Calculated properties

Within vdW-DF-cx, RbF2 [I4/mmm] is found to have a volume of 18.6 Å³ per atom.

Within PET-OMat-S (machine-learned potential), Y2ZnNi3 [R-3m] is found to have a volume of 16.2 Å³ per atom.